Simulation summary

compound & symmetry & case & lab value & theory & remark & result \\
\hline
Ge2SiS4 & P21/c & interstitial S & - & r2SCAN+rVV10 with HSE06 band edges & further charges may be stable & zero-phonon energy for electron capture at a centre of charge +2 2.66 eV; relaxation energy for electron capture in charge state +2 1.47 eV; mean energy of the phonons coupled to electron capture by a center of charge +2 21 meV; lower bound on the Huang–Rhys factor S for electron capture in charge state +2 69.2; classical barrier for nonradiative electron capture in the +2 charge state 0.24 eV; free-to-bound emission peak (radiative electron capture, initial q = +2) 1.19 eV \\
KTlO2 & R-3m & (10-14) surface, ending in O over KTl & - & DFT (r2SCAN) & - & surface formation energy 0.44 J/m^2 \\
Ba₆SrZr(BO₃)₆ & R3̄, no. 148 & V_Ba center & - & r2SCAN with HSE06 band edges & further charges may be stable & zero-phonon energy for electron capture at a centre of charge -1 3.98 eV; relaxation energy for electron capture in charge state -1 1.20 eV; mean energy of the phonons coupled to electron capture by a center of charge -1 84 meV; lower bound on the Huang–Rhys factor S for electron capture in charge state -1 14.3; classical barrier for nonradiative electron capture in the -1 charge state 1.62 eV; free-to-bound emission peak (radiative electron capture, initial q = -1) 2.78 eV \\
10H-SiC & P3m1 & (10-10) surface, ending in Si2C2 (out of Si3C3) over Si4C4, from the bulk band edges & SiC (phase not stated): ionisation energy = 6.46 eV (p-type; sum of electron affinity and band gap) & hybrid DFT (HSE06) & - & valence band maximum below the vacuum level 6.16 eV \\
Y2AgCuO4 & P-6m2 & (10-11) surface, ending in half a plane of Y over O, from the bulk band edges & - & hybrid DFT (HSE06) & - & valence band maximum below the vacuum level 3.79 eV \\
AgCu2PS4 & I-42m & Cl on S's site, in the growth that favours it most & - & r2SCAN with HSE06 band edges & - & charge-state +1 formation energy (EF at the VB maximum) 0.27 eV; charge-state 0 formation energy (EF at the VB maximum) 1.36 eV; charge-state -1 formation energy (EF at the VB maximum) 2.66 eV \\
pyrite-type ruthenium diselenide & - & (1 1 1) surface plane, outermost layer 3 Se, subsurface Se, from the bulk band edges & - & DFT (r2SCAN) & - & electron affinity 5.56 eV \\
Hg₂CdTe₂Se & Cmc2₁, no. 36 & (1 0 0) surface plane, outermost layer HgTe, subsurface CdSe & - & r2SCAN+rVV10 & - & surface formation energy 0.23 J/m^2 \\
BiCu₃S₃ & P2₁2₁2₁, no. 19 & (0 0 1) surface plane, outermost layer Cu, subsurface S, from the bulk band edges & - & DFT (r2SCAN) & - & electron affinity 4.21 eV \\
Fe₅Al₈ & I4̄3m, no. 217 & dilute limit of Mo doping & - & DFT (r2SCAN) & it replaces Fe & solution energy at the solubility limit 0.57 eV; ΔV 8.3 Å³ per solute atom; impurity moment μ_imp 0.5 μ_B \\
La4B4Br5 & C2/m & (20-1) surface, ending in Br over Br, La and La and, on the other side, ending in Br over Br, Br, La and La & - & r2SCAN+rVV10 & - & mean E_surf 0.34 J/m^2; azimuthally averaged mean surface stress (tensile > 0) 0.1 N/m \\
D019 MgCd3 & P63/mmc & neutral Cd vacancy, Cd-rich & - & DFT (r2SCAN) & - & formation energy E_f 0.30 eV \\